Task: estimate the r²SCAN result for Mn2Fe2PdZn (space group Cm).
Answer: mean atomic volume 13.4 Å³/atom